Simulation summary

the gas-phase reaction LaCp3(C2H4) → LaCp3 + C2H4 was studied in CCSD(T)//PBE0-D3(BJ) (remark: not checked against measurements), where its bond dissociation enthalpy at 298 K equals 35.9 kJ/mol.

The etch step (*O)2Si(OH)2 + HF(g) + H2O(g) → (*O)SiF(OH)2 + *OH + H2O(g) (HF breaking the Si-O back bond, with H2O as the proton's relay) on α-quartz SiO2(0001) with 9.7 geminal silanols per nm² (1.44 nm² cell) was studied in ωB97M-V//r2SCAN+rVV10 with a CCSD(T) cluster correction (remark: not checked against measurements; a better way to the gas may need less), where its desorption energy of the gaseous product equals 0.55 eV.

a 5-layer stack of InSe in AbbA BccB CaaC AbbA BccB stacking (site letters run upward through the stack, cations lowercase and anions uppercase) was studied in LDA (remark: not checked against measurements), where its valence band maximum relative to the vacuum above equals -5.512 eV and its conduction band minimum relative to the vacuum above equals -4.920 eV.

a single Y adatom on freestanding monolayer graphene with a divacancy edged by 4 alternating N and O dopants was studied in r2SCAN+rVV10 (remark: this method missed its lab check), where its binding energy (at its deepest site, against the free atom, positive if bound) equals 6.49 eV, its energy relative to the free atom (at the transition state for passing through) equals -4.59 eV, its energy relative to bulk Y (at its deepest site) equals -2.15 eV, its energy relative to bulk Y (at the transition state for passing through) equals -0.25 eV, its energy relative to an adatom on the pristine sheet (at its deepest site) equals -4.74 eV and its energy relative to an adatom on the pristine sheet (at the transition state for passing through) equals -2.84 eV.

Within r2SCAN+rVV10, atomic O adsorbed on bare 4H-SiC(11-20) (at an adsorbate coverage of 0.93 per square nanometre) (remark: this method missed its lab check; a bond of the surface opens) is found to have an adsorption energy (negative if bound) of -5.52 eV and an adsorption energy (against half a free O2 molecule) of -2.69 eV.

Within r2SCAN, an O atom (bonded to 3 Ga; 3.63 Å from the defect) at an O vacancy holding two H (charge +2; as one H on metal and a hydroxyl; the missing O was bonded to 3 Ga; nearest metals Ga at 1.8 Å, Ga at 1.9 Å, Ga at 2.4 Å, Ga at 3.1 Å and Ga at 3.5 Å) in non-crystalline Ga2O3 (remark: not checked against measurements; a learned potential made the glass; without the cell's charged background, about 0.2 eV higher per unit of positive charge; with the core hole its sign may differ) is found to have an initial-state O 1s binding-energy shift (relative to its element's mean in the defect-free film) of 0.54 eV and an initial-state O 1s binding-energy shift (relative to the same atom without the defect) of 0.16 eV.

Ge_N in wurtzite AlN (space group P6_3mc, #186) (spin state with total moment 2 μB for defect charge +1 and 1 μB for defect charge 0) was studied in HISS (remark: this method missed its lab check), where its transition level above valence band (+1/0) equals 2.74 eV and its transition level below conduction band (+1/0) equals 3.88 eV.

A Ga atom (bonded to 4 O at 1.83 to 1.86 Å) in non-crystalline In–Ga–Zn oxide with [In]:[Ga]:[Zn] = 4:1:1 (melt-quench model no. 3, without defects) was studied in HSE06 on r2SCAN geometries (remark: such values missed their lab check; a learned potential made the glass), where its quadrupole coupling C_Q of ⁷¹Ga equals -17.2 MHz.

Within ωB97M-V//r2SCAN+rVV10, the reaction Ni(TMEDA)* + 2 Cl* → Ni vacancy + NiCl2(TMEDA)(g) (TMEDA = tetramethylethylenediamine) at a top Ni atom (originally bonded to 5 Cl) on (10-14) surface of NiCl2 (cell area 1.44 nm²) (remark: not checked against measurements) is found to have a desorption energy of the etch product of 2.98 eV.

Within DD-PBE0 + transition-state theory with r2SCAN prefactors, two H trapped at one O vacancy in amorphous Ga–Zn–O with an Ga:Zn cation ratio of 1:5 (site-averaged value) (remark: a learned potential made the glass; not checked against measurements) is found to have a log10 of the lowest-barrier hop's rate per second (charge 0, H moves among the metals, at 100 °C) of 4.0, a log10 of the lowest-barrier hop's rate per second (charge 0, H moves among the metals, at 250 °C) of 6.7 and a log10 of the lowest-barrier hop's rate per second (charge 0, H moves among the metals, at 400 °C) of 8.1.

the gas-phase reaction Sn(CF3)4 → Sn(CF3)3 + CF3 was studied in a collision-limit estimate on PBE0-D3(BJ) (remark: not checked against measurements), where its log10 of an upper bound on the high-pressure rate constant in s⁻¹ (200 °C) equals -6.3, its log10 of an upper bound on the high-pressure rate constant in s⁻¹ (300 °C) equals -1.7 and its log10 of an upper bound on the high-pressure rate constant in s⁻¹ (400 °C) equals 1.5.

Within rev-vdW-DF2, the transition state for diffusion of O into the Si-terminated tetragonal WSi2(112) surface (between the most stable absorbed states of O at depths ≤ 2.15 Å and 2.15–4.3 Å, at 1.2 atoms/nm²) is found to have a height of O above the clean surface's top atoms of -3.09 Å, a distance from O to the nearest Si of 1.81 Å, a distance from O to the nearest W of 1.98 Å and a Bader charge of O of -1.51 e.

Within r2SCAN with semicore states, an O atom (bonded to 2 In, 1 Ga and 1 Zn at 1.94 to 2.23 Å) in non-crystalline In–Ga–Zn oxide with [In]:[Ga]:[Zn] = 2:1:1 (melt-quench model no. 4, without defects) (remark: such values missed their lab check; a learned potential made the glass) is found to have a quadrupole coupling C_Q of ¹⁷O of 1.94 MHz.

Within a collision-limit estimate on ωB97M(2)//PBE0-D3(BJ), the gas-phase reaction Hf(NMe2)4(NH3) → Hf(NMe2)4 + NH3 (remark: not checked against measurements) is found to have a log10 of an upper bound on the high-pressure rate constant in s⁻¹ (200 °C) of 12.9.

Within HISS, regular network In-O bond near the interface of a-In3GaZn2O8 with an a-Al2O3 overlayer (1.7 Å into the amorphous In3GaZn2O8 from interface 1, total charge 0, reaction: among the atoms of In-O + HF, a step that breaks In-O, Zn-O, O-Al and O-H and forms Ga-F, In-O, In-O and O-H) (remark: one path at one site in one model; a more direct path may be much lower; not checked against measurements) is found to have an energy of the transition state relative to the neutral site alone and HF in the gas of 1.03 eV.

Within r2SCAN+rVV10, wurtzite AlN doped with 33.3% Gd on the cation sites (film orientation (0001), +3% biaxial strain, single quasi-random Al32Gd16N48 supercell, mono-domain) (remark: not checked against measurements) is found to have a piezoelectric constant e33 of 2.28 C/m², a piezoelectric constant e31 of -0.59 C/m², a piezoelectric constant e15 of -0.25 C/m² and a piezoelectric constant e31,f of a clamped film of -1.75 C/m².

Cl on O's site in amorphous Ga-Zn oxide (Ga:Zn = 5:1) (at an O site originally bonded to Ga at 1.83 Å, Ga at 1.84 Å, Ga at 1.92 Å) was studied in DD-PBE0 (remark: a learned potential made the glass; not checked against measurements; one site in one model; the ion has left its site, so it's more like an interstitial near a neutral vacancy), where its transition level below conduction band (+1/-1) equals 0.29 eV.

Within PBEsol on rescaled r2SCAN geometries, an unsupported 2.99-nm-thick nanosheet with (0001) faces, made of hexagonal Ru (space group P6_3/mmc, #194) (14 monolayers) (remark: this method missed its lab check on elements' work functions) is found to have a work function of 5.14 eV.

Within r2SCAN+rVV10, a polar o-phase (Pca21) ZrO2 (100) film with 6 layers of metal ions and vacuum on both sides (polarization along c, H2O adsorbed on both sides, 2 per side per 26 Å² surface cell) (remark: not checked against measurements; sensitive to the arrangement of H; the k-mesh can miss a band edge) is found to have an ionisation energy (mean of both faces) of 6.40 eV, an electron affinity (mean of both faces) of 1.85 eV and a calculated band gap (counting any surface states) of 4.6 eV.

Within DD-PBE0 on HSE06 geometries, N on O's site next to interstitial Zn in wurtzite ZnO (space group P63mc) (charge +2, spin 1/2, about C1 symmetry, nucleus: Zn with 3 O at 1.85 to 2.20 Å, 1 N at 1.97 Å and 2 Zn at 2.48 to 2.67 Å, 1.97 Å from the atom with the most spin) (remark: the sign means little, as η is near 1) is found to have a quadrupole coupling eQVzz/h of ⁶⁷Zn of 38.2 MHz.

the dissociation of adsorbed CF2 into adsorbed CF and F on Cu(111) was studied in harmonic transition-state theory on RPBE//rev-vdW-DF2, where its log10 of the forward rate constant in s⁻¹ (200 °C) equals 4.9, its log10 of the forward rate constant in s⁻¹ (300 °C) equals 6.4, its log10 of the forward rate constant in s⁻¹ (400 °C) equals 7.4 and its log10 of the backward rate constant in s⁻¹ (300 °C, per site at unit coverages) equals 5.0.

Al-terminated Al3Ta(110) with an adlayer of CH3O (A = 1.4 nm²) was studied in optB88-vdW//rev-vdW-DF2 (remark: not checked against measurements), where its mean formation energy per adsorbate (0.7 per nm², against CH4(g), H2O(g) and H2(g)) equals -0.57 eV, its mean formation energy per adsorbate (2.9 per nm², against CH4(g), H2O(g) and H2(g)) equals -0.65 eV, its mean formation energy per adsorbate (4.3 per nm², against CH4(g), H2O(g) and H2(g)) equals -0.58 eV, its mean formation energy per adsorbate (5.7 per nm², against CH4(g), H2O(g) and H2(g)) equals -0.53 eV, its mean formation energy per adsorbate (7.2 per nm², against CH4(g), H2O(g) and H2(g)) equals -0.45 eV and its mean formation energy per adsorbate (8.6 per nm², against CH4(g), H2O(g) and H2(g)) equals -0.38 eV.

the reaction CH3CH2CHC* → CH3CHCHC* + H* on Co(0001) was studied in RPBE//rev-vdW-DF2 (remark: not checked against measurements), where its reaction energy (each species adsorbed separately) equals 0.36 eV.

A Zn atom (neighbours O at 1.87, 1.94, 2.04 and 2.28 Å; nearest metal Zn at 2.84 Å; 3.22 Å from the defect) at an O vacancy (charge +1; the missing O was bonded to 1 Ga and 2 Zn; nearest metals Ga at 1.5 Å, Zn at 2.1 Å, Zn at 2.2 Å, Ga at 2.9 Å and Ga at 3.2 Å) in amorphous Ga-Zn oxide (Ga:Zn = 1:1) was studied in r2SCAN (remark: a learned potential made the glass; this form is never the stable one in HSE06), where its net s spin on the atom (in its PAW sphere) equals 0.004 electrons, its net p spin on the atom (in its PAW sphere) equals 0.002 electrons and its net d spin on the atom (in its PAW sphere) equals 0.001 electrons.

The reaction N-H* + MoO2Cl2 → N-MoO2Cl* + HCl at a full inhibitor layer of butanoic acid (bound by nPrCOOH + NH2* → C4H7O2* + NH3; 4.3 per nm²), less one molecule per cell, on a-Si3N4 surface bearing 4.3 NH2 groups and 4.3 NH groups per nm² (supercell area of 1.16 nm²) was studied in optB88-vdW//r2SCAN+rVV10 (remark: not checked against measurements; its edge-sharing tetrahedra may be unusually reactive; one patch of a glass that a learned potential made; the slab has a lower form), where its transition-state energy (relative to the separated reactants) equals 0.54 eV, its activation barrier (from the adsorbed state) equals 1.41 eV, its reaction energy (from the separated reactants to the adsorbed products) equals 0.23 eV and its reaction energy (from the separated reactants to the separated products) equals 0.53 eV.

Within r2SCAN on HSE06 geometries, interstitial O in wurtzite GaN (space group P63mc) (charge -1, spin 1/2, about Cs symmetry, nucleus: N with 4 Ga at 1.91 to 2.00 Å, 2.55 Å from the atom with the most spin) (remark: this charge is never the stable one; in a test radical the isotropic part was over 25% off the all-electron value) is found to have an isotropic ¹⁴N hyperfine coupling a of 28.9 MHz and an axial ¹⁴N hyperfine coupling b (A∥ = a + 2b) of 5.01 MHz.

Within PBE0-D3(BJ), the gas-phase reaction WBr5 + NH3 → WBr4(NH2) + HBr (remark: not checked against measurements; spin-orbit coupling is treated only roughly; the barrier from the reactants' complex may be much higher) is found to have an activation enthalpy at 298 K (one step, from separated reactants) of 19.1 kJ/mol and an activation entropy at 298 K and 1 bar (one step, from separated reactants) of -147 J/(mol K).

the breaking of the Si-Ge bond in a cluster model of SiGe, Si(GeH3)(OH)2-GeH3, on reaction with NH3 in the aqueous phase (with 3 extra explicit water molecules and 1 M etchant, via an associative route) was studied in ωB97M-V/C-PCM//B3LYP-D4 (remark: this method missed its lab check; in ωB97M-V/SMD it lies below a neighboring minimum, so is no barrier from that side; the vibrations don't confirm a saddle), where its Gibbs energy of the second transition state relative to the separated reactants (Si-Ge breaks, 25 °C) equals 71.0 kJ/mol.

Within r2SCAN-D4//ωB97X-D3(BJ), the gas-phase dissociation SeO2Br → SeOBr + O (remark: not checked against measurements) is found to have a bond dissociation energy at 0 K of 2.69 eV.

Within HSE06, the N_O–Ge_In complex in bixbyite In2O3 (space group Ia-3, #206) (charge +1, spin 1/2, on the In site with 6 O at a mean 2.18 Å, about C1 symmetry, nucleus: O with 1 Ge at 1.98 Å and 3 In at 2.26 to 2.29 Å, 2.64 Å from the atom with the most spin) (remark: this charge is never the stable one) is found to have a net p spin on the atom (in its PAW sphere) of 0.061 electrons.

the reaction Mo(cyclo[CCHCHCHCHCH])* → Mo* + cyclo[CCHCHCHCHCH]* on Mo(321) precovered with 7.2 C per nm² (A = 1.11 nm²) was studied in RPBE//rev-vdW-DF2 (remark: the barrier may be far too high, as the path may not begin at the reactant's lowest pose; the surface itself rearranges), where its energy of the transition state less that on the clean surface, both relative to the gas equals -0.58 eV.

Within PBEsol on r2SCAN+rVV10 geometries, a polar o-phase (Pca21) Hf0.5Zr0.5O2 (100) film with 6 layers of metal ions and vacuum on both sides (polar axis c, Hf and Zr in alternate planes, 1×2 cell, bare, doped with 1 La for Hf and 1 interstitial H per 51 Å² cell, dopants in the second cation layer at the face with the lower vacuum level before doping) (remark: not checked against measurements; includes a move of the H to the surface) is found to have a solution energy (taking up hexagonal La2O3 and H2O and giving off monoclinic HfO2) of -0.427 eV per La and a change on doping in the vacuum-level step (face with the higher vacuum level before doping minus face with the lower vacuum level before doping) of 0.71 eV.